Zr4IrPt [P4/mcc], (101) surface, 4.2 Å film by r²SCAN -> density of electronic states g(E) within roughly 0.2 eV on either side of the Fermi level 1.168 states/eV per atom
Y3NiSn5 [P-62m], (10-10) surface, 19.9 Å slab by r²SCAN -> density of electronic states g(E) within roughly 0.2 eV on either side of the Fermi level 0.491 states/eV per atom
WSeTe [C2/m] by HSE06+D3(BJ) -> density of electronic states g(E) within roughly 0.2 eV on either side of the Fermi level 0.172 states/eV per atom
BaSrCuGe [R3m], (11-20) surface, 6.5 Å slab by DFT-LDA -> density of electronic states g(E) within roughly 0.2 eV on either side of the Fermi level 0.661 states/eV per atom
FePt2Zn [P4/mmm], (110) surface, 9.8 Å slab by WC -> density of electronic states g(E) within roughly 0.2 eV on either side of the Fermi level 0.682 states/eV per atom, DOS spin polarization near E_F -45.86 %, largest local spin magnetic moment μ_spin 3.006 μ_B
Ba5Sr4Mg [P4/mmm], (101) surface, 12.9 Å slab by HSE -> density of electronic states g(E) within roughly 0.2 eV on either side of the Fermi level 1.185 states/eV per atom
ScIrAl2 [Cmcm], (001) surface, 3.5 Å film by r²SCAN -> density of electronic states g(E) within roughly 0.2 eV on either side of the Fermi level 0.664 states/eV per atom
SrIr2As2 [I4/mmm], (100) surface, 8.1 Å slab by vdW-DF-cx -> density of electronic states g(E) within roughly 0.2 eV on either side of the Fermi level 0.326 states/eV per atom